W2CrFe (Fm-3m)
functional: r²SCAN
volume per atom: 13.6 Å^3/atom

YRhPt (Imma)
functional: GGA-PBEsol
bulk modulus: 179 GPa

CsLi2LaI6 (R3)
functional: GGA-PBEsol
remark: doubtful
harmonic mean of the directional hole effective masses: 1.300 m_e

Al3N2P (P31m)
functional: r²SCAN
softest optical mode frequency at q = 0 (negative if unstable): 179.1 cm-1
mean κ_lat (T = 300 K): 39.19 W/mK
basal-plane (⊥ c) lattice thermal conductivity at T = 300 K: 37.58 W/mK
c-axis phonon thermal conductivity κph at T = 300 K: 42.41 W/mK
orientation-averaged phonon thermal conductivity at 300 K for isotopically pure material: 39.20 W/mK

Fr2Se3 (Cmc21)
functional: HSE
theoretical bandgap energy: 1.70 eV

MgCeSn (I4/mmm), biaxially strained by +3% in the (100) plane, cell otherwise fixed
functional: HSE
theoretical bandgap energy: 0.00 eV

LaYPt2B2N2 (P4mm)
functional: HSE12s
average DOS within approximately ±0.2 eV of the Fermi level: 0.211 states/eV per atom

Ni2Pd7 (Fmmm)
functional: r²SCAN
remark: doubtful: two programs disagree under PBEsol
b: 11.31 Å